First-principles data

Calculations on CoPt2Ni [Cmmm] (-1% biaxial strain in the (010) plane) with GGA-PBEsol yield a longest distance from Pt to its first shell of neighbours of 2.646 Å and a strain normal to the (010) plane of 1.154 %.
With GGA-PBEsol, we obtain for orthorhombic RuPtO4 [Cmmm] (+1% uniaxial strain along [010]) a longest distance from Pt to its first shell of neighbours of 2.002 Å and a mean transverse strain of -0.196 %.